Calculated properties

## a-InGaZnO4 cooled at a rate of 270 × 10¹² K/s, O vacancy holding one H (charge -1; with two electrons trapped on metals)
r2SCAN meta-GGA results
remark: not checked against measurements; a learned potential made the glass; with the core hole its sign may differ; most sites may ionize in a larger cell; some sites aren't minima in HSE06; some sites include a lasting rearrangement of the glass; most sites are probably less stable than at charge +1
1σ dispersion of the initial-state O 1s binding energy shift among 26 sites, averaged per site over O within 4 Å of the defect, relative to the same atoms without the defect: 0.12 eV

## amorphous In-Ga-Zn oxide (In:Ga:Zn = 1:3:6), interstitial H (charge -1)
r2SCAN meta-GGA results
remark: not checked against measurements; a learned potential made the glass; with the core hole its sign may differ; some sites include a lasting rearrangement of the glass; most sites probably have a lower form
1σ dispersion of the initial-state O 1s binding energy shift among 32 sites, averaged per site over O within 4 Å of the defect, relative to the same atoms without the defect: 0.10 eV